Computed values

compound  system  functional  remark  result
an interstitial O2 molecule in amorphous InGaZnO4 (cooled at 3 K/ps)  at a site beside a void where it rests at charge 0 as a triplet O2 molecule, with O bonded to no metal, and O bonded to no metal, Fermi level at the conduction band minimum, against O2 gas  r²SCAN  a learned potential made the glass; not checked against measurements, and a related check on crystals missed; without dispersion; one site in one model  E_form, charge state 0 0.45 eV; E_form, charge state -1 0.09 eV; E_form, charge state -2 -0.10 eV
CH2CC adsorbed on Rh(211)  -  RPBE//rev-vdW-DF2  the same calculation in rev-vdW-DF2 missed its lab check  ΔE_form (ref. CH4(g) and H2(g)) 3.59 eV
O-site N in amorphous In-Ga mixed oxide ([In]:[Ga] = 2:1)  n-type limit (EF at the CBM), chemical potentials set by ½N2 and ½O2, original first shell of the O site: Ga at 1.90 Å, In at 2.14, 2.20 and 2.43 Å  r²SCAN  a learned potential made the glass; not checked against measurements, and a related check on crystals missed; one site in one model  E_form, charge state +1 5.29 eV; E_form, charge state -1 4.48 eV
Ru(10-15) with adsorbed cyclo-C(CHCH3)CCHCHCH  -  RPBE//rev-vdW-DF2  the same calculation in rev-vdW-DF2 missed its lab check  ΔE_form (ref. CH4(g) and H2(g)) 7.94 eV